DFT results

## Ce5 N8 Nd3 [R-3m]
r²SCAN results
net moment μ_net not counting the neodymium 4f electrons: 3.08 μB per formula unit
magnetization μ_0M (Nd-4f moments not included): 0.14 T
percentage spin polarisation at E_F without the 4f moments of Nd: 64

## F8 Gd1 Li2 Nd1 [I-4]
r²SCAN results
net moment μ_net not counting the neodymium 4f electrons: 7 μB per formula unit
magnetization μ_0M (Nd-4f moments not included): 0.53 T